Calculated properties

Within a mean-field microkinetic model on RPBE//rev-vdW-DF2 (worse than guessing on published processes), thermal ALD of RhAl on Al/Rh-terminated RhAl(110) from Rh(acac)(CO)2, then Al(C2H5)3 (doses: 10 Pa for 2 s then 100 Pa for 10 s, with 5 s purges, acac: acetylacetonate) (remark: this model missed its lab check; the model has no sink for the precursor's carbon, so any that stays limits growth; saturation is unsure, as dense layers rebuild the surface; no growth of RhAl, with solid C favoured; that may be false, as this functional puts deposition too far uphill; not yet steady) is found to have a net Al GPC at 200 °C of 0.00 atoms/nm² and a net Rh GPC at 200 °C of 0.0069 atoms/nm².

Within a mean-field microkinetic model on r2SCAN+rVV10//rev-vdW-DF2 (worse than guessing on published processes), thermal ALD of NiAl on Al/Ni-terminated NiAl(110) from Ni(tmeda)Cl2, then AlH3(N(CH3)3) (doses: 10 Pa for 2 s then 100 Pa for 10 s, with 5 s purges, tmeda: tetramethylethylenediamine) (remark: this model missed its lab check; the model has no sink for the precursor's carbon, so any that stays limits growth; the precursor may be bound too weakly, as this method favours another spin; no growth of NiAl, with solid C favoured; that may be false, as this functional puts deposition too far uphill; the co-reactant alone keeps depositing its own metal; not yet steady) is found to have a net Al GPC at 100 °C of 0.17 atoms/nm² and a net Ni GPC at 100 °C of 0.00 atoms/nm².